Ti2AlC MAX phase (P63/mmc, no. 194)
functional: rVV10
incompressibility: 138 GPa
experiment: bulk modulus = 144 GPa (MAX phase)

La3CuO2S3 (Pnma, no. 62)
functional: r2SCAN0
formation energy from the elements: -2.81 eV atom⁻¹

BaCuSeF (P4/nmm, no. 129), r2SCAN-optimized structure
functional: DD-r2SCANH with spin-orbit coupling
calculated band gap: 2.94 eV
experiment: band gap = 3.0 eV (298 K, bulk sample, undoped)

hcp Dy (P63/mmc, no. 194)
functional: optB86b-vdW
cell parameter a: 3.558 Å
lattice parameter c: 5.556 Å
experiment: a = 3.591, c = 5.647 Å (hcp)